Simulation summary

Calculations on the (Si_Ge–Hᵢ) defect complex in germanium-I (at the measured lattice, charge 0, spin 1/2, about C3v symmetry, nucleus: Ge with 4 Ge at 2.44 to 2.45 Å, 7.66 Å from the atom with the most spin, mean of 3 alike) with HSE (remark: this charge is never the stable one; probably depends on the cell's size; the isotropic part lacks core polarization) yield a ⁷³Ge Fermi contact hyperfine interaction of -7.39 MHz and a b(⁷³Ge) (hyperfine tensor with A∥ = a + 2b) of -0.18 MHz.
Calculations on Al on Ge's site next to Al on Ge's site in rutile GeO2 (P42/mnm) (charge 0, spin 1, about Cs symmetry, nucleus: Ge with 6 O at 1.83 to 1.97 Å, 1.97 Å from the atom with the most spin) with HSE (remark: the isotropic part lacks core polarization) yield a ⁷³Ge Fermi contact hyperfine interaction of 4.18 MHz and a b(⁷³Ge) (hyperfine tensor with A∥ = a + 2b) of 0.15 MHz.
With PBEsol on HSE06 geometries, we obtain for an Au_Si center in zinc-blende Si₀.₅Ge₀.₅ (an ordered alloy, charge 0, spin 1/2, about Cs symmetry, nucleus: Ge with 3 Si at 2.38 to 2.41 Å and 1 Au at 2.51 Å, with the most spin, mean of 2 alike) (remark: not the lowest state that a search found; the ground state is unsure; sensitive to the k-mesh; rough, as it's sensitive to the k-mesh; the isotropic part lacks core polarization) a ⁷³Ge Fermi contact hyperfine interaction of -24.7 MHz and a b(⁷³Ge) (hyperfine tensor with A∥ = a + 2b) of -6.97 MHz.